First-principles data

DFT-r2SCAN gives Ga2PtCe in Cmcm a density of 10.20 g/cm³, an energy above competing phases of 17 meV/atom, a cohesive energy of 4.77 eV/atom and a states at Fermi level of 0.77 per eV per atom.